DFT results

CCSD(T)//ωB97X-D3(BJ) gives gaseous RuBr(CO)3 (name: bromotricarbonylruthenium) (remark: not checked against measurements) a vertical ionization energy of 8.95 eV, an adiabatic ionization energy of 7.94 eV, a VEA of 2.70 eV, an electron affinity (adiabatic) of 2.97 eV and an E(neutral) − E(anion) at the anion's equilibrium geometry of 3.74 eV. r²SCAN predicts that Y-doped wurtzite GaN with Y on 50% of cation sites (zero stress, single Ga24Y24N48 SQS, monodomain state) (remark: not checked against measurements) has a piezoelectric stress coefficient e33 of 2.48 C m⁻², a piezoelectric stress coefficient e31 of -0.69 C m⁻², a piezoelectric stress coefficient e15 of -0.12 C m⁻² and an effective piezoelectric stress coefficient e31,f of a clamped film of -2.42 C m⁻². PBEsol gives wurtzite Al0.75Sc0.25N with Y on 2.08% of the cation sites (stress-free, one quasi-random Al35Sc12YN48 cell) (remark: the same calculation in HSE06 missed its lab check) a calculated VBM–CBM gap (counting any defect levels) of 3.4 eV. optB88-vdW//r2SCAN+rVV10 predicts that tetrakis(dimethylamido)hafnium adsorbed on a full inhibitor layer of aniline (bound by aniline + OH* → C6H6N* + H2O; 4.2 per nm²) on a-HfO2 slab with 6.7 surface OH per nm² (supercell area of 1.19 nm²) (remark: not checked against measurements; one patch of a glass that a learned potential made) has an adsorption energy of the intact molecule, negative when bound of -0.97 eV. r2SCAN+rVV10 gives vacancy-compensated Y-doped Pca2₁ Hf0.5Zr0.5O2, Y on 6.25% of cation sites and vacancies on 1.56% of O sites ((001)-oriented film at -3% epitaxial strain, biaxial, one Hf15Zr15Y2O63 special quasirandom structure, uniform switching in which polar layers become spacers and vice versa) a mean anion–cation relative displacement of 0.576 Å and an effective charge of an anion over its travel of -2.07 e. RPBE-D3//r2SCAN+rVV10 predicts that CF3COOH adsorbed on Si(100)-(2×1), with one Cl on each dimer atom (coverage 0.85 per nm², reacted: 1 of its O on 1 Si, 1 of its C on 1 Si, inserted into a surface bond, and in the surface 1 Si-Si bond opened) (remark: not checked against measurements; other products may be lower) has a reactive adsorption energy E_ads vs. gas-phase adsorbate (more negative = stronger binding) of 0.47 eV. scalar-relativistic PBE0 predicts that an isolated pair of neutral In and Ba atoms (lowest electronic state found, spin-unrestricted) (remark: unlike r2SCAN's) has a 2M_S at R = 0.6 Å of 3 and a 2M_S at R = 0.9 Å of 3. r2SCAN ΔSCF on HSE06 geometries gives a Si atom (bonded to 2 O at 1.63 to 1.65 Å and 2 Si at 2.39 to 2.50 Å; 2.7 Å from the defect's centre; 0.5 Å into the Si from the interface) at interstitial H (charge -1; 0.7 Å into the Si from the interface) in a stack of Si4O5N2 film on the Si(001) substrate (remark: atoms' shifts narrowly missed their lab check; one small model of the interface; the frozen core made Si's shifts 12% too large in test molecules) a Si 2p core-level shift relative to the same atom in the defect-free structure of -0.73 eV.